DFT results

| crystal | symmetry | case | method | remark | result | measured |
|---|---|---|---|---|---|---|
| GaKGeSeS3 | No. 1 | - | HISS | doubtful | hole mass (harmonic mean over directions) 2.085 m_e | - |
| PtNa2S2 | No. 36 | - | DFT-r2SCAN | - | lattice constant a 3.560 Å; lattice constant b 10.37 Å; lattice constant c 10.84 Å; density 5.065 g/cm³; mean distance to the nearest neighbour 2.564 Å | - |
| Y3LaBa3O9 | No. 146 | - | MACE-MPA-0+D3(BJ) (machine-learned potential) | - | formation energy -3.4 eV/atom | - |
| BaCaAg2As2 | C2/m | - | optB88-vdW | - | calculated band gap 0.0 eV | - |
| Al2CuZnNi4 | No. 65 | - | DFT (LDA) | - | calculated band gap 0.0 eV | - |
| lanthanum sesquiselenide | No. 167 | - | DFT-r2SCAN | without LO-TO splitting | highest zone-center phonon 179 cm-1 | - |
| NbTl2RbSe4 | No. 121 | - | DFT-r2SCAN | - | lattice constant a 7.938 Å; lattice constant c 8.369 Å; density 5.687 g/cm³; mean distance to the nearest neighbour 2.745 Å | - |
| bismuth antimonide | No. 160 | - | r²SCAN-L | - | energy of mixing from Bi and Sb in the R-3m structure -18.44 meV/atom | - |
| PbHgS2 | No. 115 | - | PET-OMAD-S (machine-learned potential) | doubtful: the cell and its end members may not have kept one structure | energy of mixing from HgS and PbS in the F-43m structure 23.52 meV/atom | - |
| AlZr3C | No. 221 | - | PET-MAD-S 1.6 (machine-learned potential) | - | volume 19 Å³/atom | - |
| InLaSi | No. 194 | - | DFT-PBEsol | - | density of states within about 0.2 eV of the Fermi level 0.275 states/eV per atom | - |
| AuIrSe2 | R-3m | - | N12 | - | hole mass (harmonic mean over directions) 0.699 m_e | - |
| SnTi2MgSrO8 | No. 8 | - | DFT-PBEsol | - | lowest optical phonon at the zone centre (negative if imaginary) 37.36 cm⁻¹; mean electronic relative permittivity 4.484; long-wavelength refractive index (mean over directions) 2.118 | - |
| PtRu2Y3 | No. 123 | using the Y3Ru2Ni cell parameters | DFT-r2SCAN | - | mean distance to the nearest neighbour 2.913 Å; mean distance from the Pt site to its 14 nearest neighbours 3.140 Å | - |
| alpha-VSr2O4 | No. 139 | +0.8% (100) biaxial strain | PBEsol+DMFT | - | largest lasting moment of a d shell in the paramagnet 0.691 μB; largest instantaneous moment of a d shell 1.576 μB; mass enhancement of the quasiparticles 2.144 | - |
| nickel(II) tungstate | No. 13 | - | DFT-r2SCAN | not the ground state | calculated band gap 1.7 eV | band gap 2.97 eV (wolframite) |